Computed values

BEEF-vdW gives a neutral Nb-on-Zr antisite in HfZrNb2N4 (P3m1) (32-atom cell, from the pure elements) (remark: doubtful: it includes the strain energy of another functional's geometry) a ΔEf of 1.0 eV. N12 gives the neutral point defect V_Pt (next to 6 Te) in PtSeTe (P3̄m1, trigonal) (36-atom cell, from the pure elements) (remark: doubtful: it includes the strain energy of another functional's geometry) a ΔEf of 2.3 eV. r2SCAN gives the neutral point defect V_Sc (next to 3 As and 3 S) in Sc₆As₃SeS₂ (C2/m, monoclinic) (36-atom cell, from the pure elements) a ΔEf of 2.3 eV. HSE06 gives the neutral point defect V_Cr (site 2 of 2) in SrCaCr₂O₈ (I4̄m2, tetragonal) (36-atom cell, from the pure elements) (remark: doubtful) a ΔEf of 14.9 eV. PBEsol gives the neutral point defect Y_Cu in YCuF₆ (R3̄, rhombohedral) (32-atom cell, from the pure elements) a ΔEf of -10.4 eV. r²SCAN+D3(BJ)-ATM gives the neutral point defect V_N (site 8 of 8) in ZnN₆ (C2, monoclinic) (42-atom cell, Zn-rich) (remark: doubtful: it includes the strain energy of another functional's geometry) a ΔEf of 0.5 eV. HSE06 predicts that the neutral point defect V_P (site 1 of 3) in Ga₆N₂P₃As (P3m1, trigonal) (36-atom cell, from the pure elements) (remark: doubtful: it includes the strain energy of another functional's geometry) has a ΔEf of 3.1 eV. r2SCAN gives the neutral point defect V_In (13-fold site) in Ag₄CuIn (Cm, monoclinic) (36-atom cell, from the pure elements) a ΔEf of 0.9 eV.